formula  symmetry  method  result
CdS2O7  P21/c, monoclinic  an optimally tuned hybrid (PBE-based, with a spin-orbit correction)  calculated direct–fundamental bandgap difference (optimally tuned hybrid functional) 0.02 eV
LiCoSO3F3  P-1  r2SCAN+U  cell volume per atom 12.6 Å^3/atom